Calculated properties

With N12, we obtain for the (001) monoclinic Ti3Nb2C4 surface [#12] (film 13.1 angstroms in thickness) a work function Φ of 3.08 eV.
Calculations on the (11-20) surface of UCuGa [P63/mmc] (6.9 Å film) with PBEsol yield a work function Φ of 3.90 eV.
With HSE06, we obtain for the (110) tetragonal Au5Ag4Zn surface [#123] (film 8.1 angstroms in thickness) a work function Φ of 4.35 eV.
Calculations on the (10-10) surface of Y3NiCu2Al3 [P-62m] (12.0 Å film) with HSEsol yield a work function Φ of 2.95 eV.
Calculations on the (010) surface of TaIr5 [Cmmm] (11.6 Å film) with HSE03 yield a work function Φ of 5.01 eV.
Calculations on the (100) surface of PtNi2Ga [I-4m2] (7.5 Å film) with TASK yield a work function Φ of 4.60 eV.
Calculations on the (100) tetragonal PtNi3Al4 surface [#139] (film 10.3 angstroms in thickness) with HISS yield a work function Φ of 4.96 eV.
Calculations on the (110) tetragonal Ti2NbCo surface [#123] (film 8.5 angstroms in thickness) with LDA yield a work function Φ of 4.33 eV.
Calculations on the (10-10) hexagonal YbZnSn surface [#186] (film 15.9 angstroms in thickness) with r2SCAN+SOC (remark: doubtful) yield a work function Φ of 4.59 eV.
With HSE06, we obtain for the (10-10) hexagonal Y2RhGa3 surface [#194] (film 4.7 angstroms in thickness) a work function Φ of 2.98 eV.
Calculations on the (110) orthorhombic Sr3Bi2O surface [#63] (film 11.3 angstroms in thickness) with HISS (remark: doubtful) yield a work function Φ of 2.13 eV.
With PBEsol, we obtain for the (110) surface of LaY2Cu [P4/mmm] (7.4 Å film) a work function Φ of 3.09 eV.
Calculations on the (110) surface of Y2PtAl [P4/mmm] (5.0 Å film) with PBEsol yield a work function Φ of 3.42 eV.
Calculations on the (11-20) surface of V2PdAgS4 [P-3m1] (4.7 Å film) with r2SCAN+rVV10 yield a work function Φ of 4.91 eV.
With HSE06, we obtain for the (100) tetragonal SrPd2InSn surface [#129] (film 7.0 angstroms in thickness) a work function Φ of 3.64 eV.
With HSE06, we obtain for the (010) orthorhombic ordered W0.5Mo0.5Ge2 surface [#65] (film 12.3 angstroms in thickness) a work function Φ of 4.47 eV.